First-principles data

compound & space group & functional & result & observed \\
\hline
Fe1 Nb2 O6 & No. 12 & r²SCAN+U & largest atomic moment 3.53 μB; magnetisation 0.00 T; lead of parallel spins over the best other order -5 meV per magnetic atom & Fe1 Nb2 O6 (Pbcn): ordered moment = 3.87 μB (for Fe, 4.2 K) \\
Al1 Li1 S2 & No. 122 & r²SCAN & formation energy -1.48 eV/atom & - \\
Sc2 Sn1 & No. 62 & GGA-PBE & density 4.99 g/cm³; energy above competing phases 31 meV/atom; cohesive energy 4.38 eV/atom; states at Fermi level 0.90 per eV per atom & - \\
B1 Ni1 W1 & No. 63 & r²SCAN & volume 10.4 Å³/atom & - \\
Ga1 Nb4 Ti5 & No. 166 & GGA-PBE & computed band gap 0.00 eV & - \\
KAlF4 & P4/mmm & r²SCAN & formation energy -3.64 eV/atom & - \\
GdZnBr4Cl & P4/n & r²SCAN & net magnetic moment 0.00 μB/atom & - \\
AuScO2 & R-3m & G0W0 from r²SCAN (with r²SCAN's spin-orbit coupling added) & computed least direct gap by G0W0 with spin-orbit coupling 3.15 eV; computed excess of the least direct gap over the band gap by G0W0 with spin-orbit coupling 0.00 eV & - \\